Computed values

With r2SCAN and r2SCAN+rVV10, we obtain for Pb9TiO11 in P4 (remark: signs depend on the cell's orientation) an electrooptic constant r33 of -0.54 pm/V, an electrooptic constant r51 of 0.39 pm/V, an electrooptic constant r13 of -0.35 pm/V and an electrooptic constant r41 of -0.20 pm/V.
With r2SCAN+rVV10, we obtain for WZnO4 in C2/c a Zn RMS displacement per axis at 298 K of 0.096 angstrom, a W RMS displacement per axis at 298 K of 0.070 angstrom and an O RMS displacement per axis at 298 K of 0.092 angstrom.
With r2SCAN and r2SCAN+rVV10, we obtain for ordered Mg0.5Cd0.5Te in P3m1 (remark: signs depend on the cell's orientation) an ionic contribution to the clamped EO tensor element r33 of 0.03 pm/V, an ionic contribution to the clamped EO tensor element r22 of 0.46 pm/V, an ionic contribution to the clamped EO tensor element r13 of -0.48 pm/V and an ionic contribution to the clamped EO tensor element r51 of -0.33 pm/V.
With HSE06+SOC, we obtain for CuAuS4 in P2/c an undoped Seebeck coefficient at 600 K of -21 μV/K and an undoped Seebeck coefficient at 900 K of 15 μV/K.